## a-Al2O3 with a surface OH coverage of 7.2 per nm², reaction O-[C3H9Si]* + MoO2Cl2 → O-MoOCl2(O[C3H9Si])* at a full inhibitor layer of hexamethyldisilazane (bound by SiMe3(NHSiMe3) + H* → SiC3H9* + SiC3H11N; 2.7 per nm²), at a gas pressure of 10 Pa, in a 1.11 nm² simulation cell
transition-state theory on HSE06-D3(BJ)//r2SCAN+rVV10 results
remark: not checked against measurements; one patch of a glass that a learned potential made; the product can fall back, so it assumes a further step that takes 1 s; the slab has a lower form; with estimated vibrations
base-10 logarithm of the per-site net rate in s⁻¹ at 250 °C, assuming no competing reactions: -9.6
base-10 logarithm of the per-site net rate in s⁻¹ at 400 °C, assuming no competing reactions: -9.8
base-10 logarithm of the per-site net rate in s⁻¹ at 550 °C, assuming no competing reactions: -10.4